Calculated properties

Formula  Symmetry  System  Method  Surface energy γ [J m⁻²]
Ni-Au-Sn compound Ni2AuSn4  R-3m  (11-20)-oriented surface, 4.2 Å film  PBEsol  0.94